Calculated properties

According to RPBE//r2SCAN+rVV10, the etch step (*Si)2(*SiH)CH + HCl(g) → (*Si)2CH2 + *SiHCl (HCl breaking the C-Si dimer bond; C in place of the reacting Si atom) on H-terminated Si(100)-(2×1) (one H per dimer atom) (1.18 nm² cell) (remark: not checked against measurements) has an adsorption energy E_ads before reaction (negative = exothermic) of 0.11 eV and a product energy minus the sum of the isolated reactant energies of -1.32 eV.

According to HSE06-D3(BJ)//r2SCAN+rVV10 with a CCSD(T) cluster correction, the etch step (*O)3SiBr + HF(g) → (*O)3SiF + HBr(g) (HF replacing Br) on α-cristobalite SiO₂(101) surface with 4.9 single silanols/nm² (1.63 nm² cell) (remark: not checked against measurements) has an adsorption energy E_ads before reaction (negative = exothermic) of -0.50 eV, a ΣE(isolated products) − ΣE(isolated reactants) of -0.56 eV, a final-state energy relative to the separated reactants (products still adsorbed) of -0.86 eV and an energy required to desorb the volatile reaction product of 0.30 eV.

According to HSE06-D3(BJ)//r2SCAN+rVV10, the reaction Si-H* + MoO2Cl2 → Si-MoO2Cl* + HCl (ligand exchange on a hydrogen-ended surface) on H-terminated Si₀.₅Ge₀.₅(100)-(2×1) with one H per dimer atom (1.22 nm² cell) (remark: not checked against measurements; one random arrangement of the alloy) has an E_ads before reaction (negative = bound) of -0.67 eV, an energy change on going from the separated reactants to the separated products of 0.25 eV, a reaction energy excluding product desorption (separated reactants to adsorbed products) of -0.07 eV and an energy needed to release the adsorbed product into the gas phase of 0.33 eV.

According to rev-vdW-DF2//r2SCAN+rVV10, the reaction N-H* + AlMe2(OiPr) → N-AlMe2* + iPrOH (first ligand exchange) on β-Si₃N₄(0001) terminated with 6.0 NH₂ and 6.0 NH groups per nm² (1.50 nm² cell) (remark: not checked against measurements) has an adsorption energy E_ads of the reactant (negative = exothermic) of -1.64 eV, a final-state energy with the by-product desorbed, referenced to the isolated reactants of 0.24 eV, a reaction energy from separated reactants to separated products at the most favorable site found of -0.08 eV, an energy change on going from infinitely separated reactants to surface-bound products, before any desorb of -0.89 eV and an energy change on desorption of the product molecule (adsorbed → gas) of 1.13 eV.